ordered LiBaSb0.5As0.5 (#187), substitutional C on the Sb site (C_Sb), in the growth that favours it most / r²SCAN+rVV10 with HSE06 band edges / formation energy (charge +1, Fermi level at VBM): 2.56 eV / formation energy (charge 0, Fermi level at VBM): 2.75 eV / formation energy (charge -1, Fermi level at VBM): 3.43 eV
SnBeAsP (#24), neutral missing As atom (v_As), As-rich / r²SCAN / defect formation enthalpy ΔHf: 2.02 eV
kesterite-type SnZnCu2S4, substitutional vanadium on the Sn site, in the growth that favours it most / r²SCAN with HSE06 band edges / E_form (EF at midgap): 1.09 eV
diamond-cubic Ge, Ar_i migration, neutral / RPA+ on HSE06's orbitals (remark: The program warned of gap_may_close) / ΔEm for three-dimensional migration: 1.31 eV
B20 RuSi, substitutional Ga on the Si site (Ga_Si) / HSE06 / (0/-) acceptor level above the valence band: 0.01 eV / (0/-) acceptor level below the conduction band: 0.75 eV
TiC2O6 (#14) / r²SCAN / cell volume per atom: 11.6 Å^3/atom
Ca2PdO4 (Pbam), Pd on Ca's site / r²SCAN with HSE06 band edges (remark: further charges may be stable) / unpaired-spin count for q = +2: 0.00 / unpaired-spin count for q = +1: 1 / unpaired-spin count for q = 0: 0.00
NdFe3B4O12 (#155), (11-23) face, terminated by 2 O, with B, half a layer of Fe, O, half a layer of O, Fe, half a layer of B, O, half a layer of O and O beneath, from the bulk band edges / HSE06 (remark: 4f levels left out) / E_vac − E_VBM: 7.86 eV
aragonite-type BaCO3, substitutional S on the O site (S_O), site 4c at 0.09 0.25 0.6 / r²SCAN with HSE06 band edges (remark: further charges may be stable) / unpaired-spin count for q = +1: 1 / unpaired-spin count for q = 0: 0.00
AgC2S2O6F6 (#2), (001) face, terminated by 2 F, with F beneath, from the bulk band edges / r²SCAN+rVV10 / conduction band minimum below the vacuum level: 6.61 eV
HP-Bi2O3 (#159), (10-10) face, O-terminated, with O and BiO beneath, from the bulk band edges / HSE06 / conduction band minimum below the vacuum level: 2.93 eV
θ-CuAl2 (I4/mcm), dilute Te solute / r²SCAN (remark: it replaces Al; with a chemical potential of 0.0 eV for the replaced atom) / solution energy E_sol (elemental solute reference): 1.32 eV
AgNa4F5 (#71), substitutional S on the F site (S_F), site 2d at 0.5 0 0.5 / r²SCAN with HSE06 band edges (remark: further charges may be stable) / (0/-) acceptor level above the valence band: 1.96 eV / (0/-) acceptor level below the conduction band: 1.72 eV
Sn3PtLa (#65), (010) face, terminated by 2 Sn, with Pt beneath / r²SCAN / surface energy per unit area: 1.05 J/m^2
Ti2GeSi (Amm2), (111) surface, ending in Si over Ti / r²SCAN / E_vac − EF: 4.41 eV
HfS2 (Fd-3m), interstitial H, in the growth that favours it most / r²SCAN with HSE06 band edges / formation energy (charge +1, Fermi level at VBM): -0.17 eV / formation energy (charge 0, Fermi level at VBM): 1.26 eV / formation energy (charge -1, Fermi level at VBM): 3.08 eV